First-principles data

[transition-state theory with Eckart tunneling on ωB97M-V//ωB97X-D3(BJ)] gas-phase reaction HfCp2Cl2 + SiH(OSiH3)3 → HfHCpCl2 + Si(OSiH3)3(cyclo[CHCHCHCHCH]), second reactant: a molecular model of a hydride; surface modeled: silica (remark: not checked against measurements): log10 of the high-pressure-limit rate constant (cm³ molecule⁻¹ s⁻¹) at 100 °C = -40.1, log10 of the high-pressure-limit rate constant (cm³ molecule⁻¹ s⁻¹) at 200 °C = -35.2, log10 of the high-pressure-limit rate constant (cm³ molecule⁻¹ s⁻¹) at 300 °C = -31.9, log10 of the high-pressure-limit rate constant (cm³ molecule⁻¹ s⁻¹) at 400 °C = -29.6
[transition-state theory with Eckart tunneling on r²SCAN-D4//ωB97X-D3(BJ)] gas-phase protolysis Nb((CH3)3CN)(N(CH3)2)3 + (CH3)3CNH2 → Nb((CH3)3CNH)((CH3)3CN)(N(CH3)2)2 + HN(CH3)2 (remark: the same calculation in ωB97M-V missed its lab check on rates): log10 of the high-pressure-limit rate constant (cm³ molecule⁻¹ s⁻¹) at 100 °C = -17.9, log10 of the high-pressure-limit rate constant (cm³ molecule⁻¹ s⁻¹) at 200 °C = -17.6, log10 of the high-pressure-limit rate constant (cm³ molecule⁻¹ s⁻¹) at 300 °C = -17.4, log10 of the high-pressure-limit rate constant (cm³ molecule⁻¹ s⁻¹) at 400 °C = -17.2